Computed values

optB88-vdW//rev-vdW-DF2 predicts that the reaction W((CH3)3CN)2(N(CH3)2)2(g) + H2(g) → W(s) + 2 CH3C(CH2)CH3(g) + 2 CH3NCH2(g) + 2 NH3(g) (remark: this method missed its lab check, putting depositions too far uphill) has an electronic reaction energy of 2.95 eV, a reaction free energy with each gas at 1 bar (200 °C) of -0.39 eV, a reaction free energy with each gas at 1 bar (300 °C) of -1.05 eV and a reaction free energy with each gas at 1 bar (400 °C) of -1.70 eV.
r2SCAN meta-GGA predicts that N on O's site in amorphous InGaZnO4 (cooled at 270 K/ps) (at an O site originally bonded to Zn at 1.93 Å, In at 2.06 Å, In at 2.13 Å) (remark: a learned potential made the glass; not checked against measurements, and a related check on crystals missed; one site in one model) has a reaction energy of filling the O vacancy (negative if favourable) (from ½N2, charge 0 when empty and -1 when filled, Fermi level at the conduction band minimum) of 1.48 eV and a reaction energy of filling the O vacancy (negative if favourable) (from ½N2, charge +2 when empty and -1 when filled, Fermi level at the conduction band minimum) of 2.13 eV.
transition-state theory on r2SCAN+rVV10 predicts that one O2 molecule on suspended single-layer h-BN with a tetravacancy (one N plus its three neighbors) whose 6 edge atoms are substituted with O (remark: not checked against measurements; rough, by a factor of ten or more; no tunnelling) has a log10 of the rate of crossing the barrier through the sheet in s⁻¹ (per opening, from the gas at 1 bar, 25 °C) of -2.4, a log10 of the prefactor for crossing the barrier through the sheet in s⁻¹ (per opening, from the gas at 1 bar, 25 °C) of 3.8, a log10 of the rate of crossing the barrier through the sheet in s⁻¹ (per opening, from the gas at 1 bar, 400 °C) of 1.7 and a log10 of the prefactor for crossing the barrier through the sheet in s⁻¹ (per opening, from the gas at 1 bar, 400 °C) of 4.5.
HSE06 on r2SCAN geometries predicts that an O atom (bonded to 2 Ga and 1 Zn; 3.71 Å from the defect) at interstitial H (charge -1; as H on metal; nearest metals In at 1.8 Å, Ga at 2.7 Å, In at 2.9 Å, Ga at 3.3 Å and Ga at 3.7 Å) in amorphous multicomponent oxide with In, Ga and Zn cations in a mole ratio of 2:2:1 (remark: such values missed their lab check; a learned potential made the glass; usually not the lowest form at this charge; includes a lasting rearrangement of the glass) has a quadrupole coupling C_Q of ¹⁷O of 5.71 MHz.